{"formula": "non-crystalline In-Ga oxide of metal composition In:Ga = 1:2", "case": "O atom (neighbours Ga at 1.84 Å (which has 4 O), In at 2.10 Å (5 O), In at 2.12 Å (6 O); 3.93 Å from the defect) at an O vacancy holding one H (charge 0; as H on metal; the missing O was bonded to 1 In and 2 Ga; nearest metals Ga at 1.7 Å, Ga at 1.9 Å, Ga at 3.0 Å, Ga at 3.2 Å and In at 3.3 Å)", "xc": "LAK on r²SCAN geometries", "remark": "not checked against measurements; a learned potential made the glass; it may ionize in a larger cell; this form is never the stable one in HSE06", "¹⁷O isotropic hyperfine coupling constant [MHz]": -54.6, "principal ¹⁷O HFCC (smallest in magnitude) [MHz]": -46.6, "¹⁷O hyperfine principal value (intermediate in magnitude) [MHz]": -47.0, "principal ¹⁷O HFCC (largest in magnitude) [MHz]": -70.1}
{"formula": "amorphous mixed oxide of indium, gallium and zinc in the atomic proportions 2:3:1", "case": "O atom (neighbours Zn at 2.01 Å (which has 5 O), In at 2.15 Å (6 O), In at 2.22 Å (4 O), In at 2.28 Å (6 O); 3.53 Å from the defect) at an O vacancy holding one H (charge 0; as H on metal; the missing O was bonded to 1 In, 1 Ga and 1 Zn; nearest metals Ga at 1.9 Å, Zn at 2.0 Å, In at 2.1 Å, In at 3.2 Å and In at 3.2 Å)", "xc": "HSE06 on r²SCAN geometries", "remark": "not checked against measurements; a learned potential made the glass; it may ionize in a larger cell; this form is never the stable one in HSE06", "¹⁷O isotropic hyperfine coupling constant [MHz]": -111, "principal ¹⁷O HFCC (smallest in magnitude) [MHz]": -100, "¹⁷O hyperfine principal value (intermediate in magnitude) [MHz]": -100, "principal ¹⁷O HFCC (largest in magnitude) [MHz]": -134}
{"formula": "non-crystalline Ga-Zn oxide of metal composition Ga:Zn = 1:1", "case": "O atom (neighbours Ga at 1.84 Å (which has 4 O), Zn at 1.97 Å (4 O), Zn at 2.02 Å (3 O), Zn at 2.18 Å (4 O); 2.63 Å from the defect) at an O vacancy holding one H (charge 0; as H on metal; the missing O was bonded to 1 Ga and 3 Zn; nearest metals Zn at 1.7 Å, Zn at 2.0 Å, Ga at 2.2 Å, Zn at 2.7 Å and Zn at 3.0 Å)", "xc": "HSE06 on r²SCAN geometries", "remark": "not checked against measurements; a learned potential made the glass; it may ionize in a larger cell; this form is never the stable one in HSE06", "¹⁷O isotropic hyperfine coupling constant [MHz]": -103, "principal ¹⁷O HFCC (smallest in magnitude) [MHz]": -95.0, "¹⁷O hyperfine principal value (intermediate in magnitude) [MHz]": -95.0, "principal ¹⁷O HFCC (largest in magnitude) [MHz]": -119}
{"formula": "InGaZnO4 in the amorphous phase", "case": "O atom (neighbours Ga at 1.94 Å (which has 5 O), Zn at 2.14 Å (5 O), In at 2.17 Å (5 O), In at 2.49 Å (3 O); 3.24 Å from the defect) at an O vacancy with one H 2.7 Å away (charge 0; as H on metal; the missing O was bonded to 1 In, 1 Ga and 1 Zn; the metals nearest to the vacant site are In at 2.0 Å, Zn at 2.1 Å, Zn at 2.3 Å, Zn at 3.1 Å and In at 3.2 Å)", "xc": "LAK on r²SCAN geometries", "remark": "not checked against measurements; a learned potential made the glass; the structure isn't a minimum in HSE06; it may ionize in a larger cell; this form is never the stable one in HSE06", "¹⁷O isotropic hyperfine coupling constant [MHz]": -41.5, "principal ¹⁷O HFCC (smallest in magnitude) [MHz]": -34.9, "¹⁷O hyperfine principal value (intermediate in magnitude) [MHz]": -35.2, "principal ¹⁷O HFCC (largest in magnitude) [MHz]": -54.3}
{"formula": "amorphous In2O3", "case": "O atom (neighbours In at 2.21 Å (which has 6 O), In at 2.28 Å (6 O), In at 2.30 Å (5 O), In at 2.32 Å (4 O); 2.46 Å from the defect) at an O vacancy with one H 3.3 Å away (charge 0; as H on metal; the missing O was bonded to 3 In; the metals nearest to the vacant site are In at 1.6 Å, In at 2.1 Å, In at 2.4 Å, In at 3.1 Å and In at 3.8 Å)", "xc": "LAK on r²SCAN geometries", "remark": "not checked against measurements; a learned potential made the glass; this form is never the stable one in HSE06", "¹⁷O isotropic hyperfine coupling constant [MHz]": -43.5, "principal ¹⁷O HFCC (smallest in magnitude) [MHz]": -33.4, "¹⁷O hyperfine principal value (intermediate in magnitude) [MHz]": -33.6, "principal ¹⁷O HFCC (largest in magnitude) [MHz]": -63.5}
{"formula": "amorphous mixed oxide of indium, gallium and zinc in the atomic proportions 1:4:1", "case": "O atom (neighbours Ga at 1.86 Å (which has 4 O), Ga at 1.89 Å (5 O), In at 2.08 Å (4 O); 3.21 Å from the defect) at an O vacancy holding one H (charge 0; as H on metal; the missing O was bonded to 1 In and 2 Ga; nearest metals Ga at 1.7 Å, Ga at 2.1 Å, In at 3.0 Å, Ga at 3.2 Å and Ga at 3.3 Å)", "xc": "LAK on r²SCAN geometries", "remark": "not checked against measurements; a learned potential made the glass; it may ionize in a larger cell; this form is never the stable one in HSE06", "¹⁷O isotropic hyperfine coupling constant [MHz]": -53.1, "principal ¹⁷O HFCC (smallest in magnitude) [MHz]": -44.1, "¹⁷O hyperfine principal value (intermediate in magnitude) [MHz]": -44.4, "principal ¹⁷O HFCC (largest in magnitude) [MHz]": -70.8}
{"formula": "non-crystalline Ga-Zn oxide of metal composition Ga:Zn = 1:2", "case": "O atom (neighbours Ga at 1.83 Å (which has 3 O), Ga at 1.88 Å (5 O), Zn at 2.01 Å (4 O); 2.88 Å from the defect) at an O vacancy holding one H (charge 0; as H on metal; the missing O was bonded to 3 Ga; nearest metals Ga at 1.7 Å, Ga at 1.9 Å, Ga at 2.3 Å, Zn at 3.4 Å and Zn at 3.7 Å)", "xc": "r²SCAN", "remark": "not checked against measurements; a learned potential made the glass; it may ionize in a larger cell; this form is never the stable one in HSE06", "¹⁷O isotropic hyperfine coupling constant [MHz]": -91.0, "principal ¹⁷O HFCC (smallest in magnitude) [MHz]": -83.0, "¹⁷O hyperfine principal value (intermediate in magnitude) [MHz]": -84.0, "principal ¹⁷O HFCC (largest in magnitude) [MHz]": -105}
{"formula": "non-crystalline Ga-Zn oxide of metal composition Ga:Zn = 5:1", "case": "O atom (neighbours Ga at 1.86 Å (which has 5 O), Ga at 1.86 Å (3 O), Zn at 1.99 Å (5 O); 3.25 Å from the defect) at an O vacancy (charge +1; the missing O was bonded to 3 Ga; nearest metals Ga at 1.9 Å, Ga at 2.1 Å, Ga at 2.9 Å, Ga at 3.0 Å and Zn at 3.5 Å)", "xc": "r²SCAN", "remark": "not checked against measurements; a learned potential made the glass; this form is never the stable one in HSE06", "¹⁷O isotropic hyperfine coupling constant [MHz]": -35.5, "principal ¹⁷O HFCC (smallest in magnitude) [MHz]": -27.1, "¹⁷O hyperfine principal value (intermediate in magnitude) [MHz]": -27.4, "principal ¹⁷O HFCC (largest in magnitude) [MHz]": -52.1}
{"formula": "amorphous Ga2O3", "case": "O atom (neighbours Ga at 1.87 Å (which has 4 O), Ga at 1.88 Å (4 O), Ga at 1.89 Å (3 O); 3.6 Å from the defect) at an O vacancy holding one H (charge 0; as H on metal; the missing O was bonded to 3 Ga; nearest metals Ga at 1.9 Å, Ga at 2.1 Å, Ga at 2.3 Å, Ga at 3.1 Å and Ga at 3.1 Å)", "xc": "HSE06 on r²SCAN geometries", "remark": "not checked against measurements; a learned potential made the glass; this form is never the stable one in HSE06", "¹⁷O isotropic hyperfine coupling constant [MHz]": -103, "principal ¹⁷O HFCC (smallest in magnitude) [MHz]": -93.0, "¹⁷O hyperfine principal value (intermediate in magnitude) [MHz]": -94.0, "principal ¹⁷O HFCC (largest in magnitude) [MHz]": -121}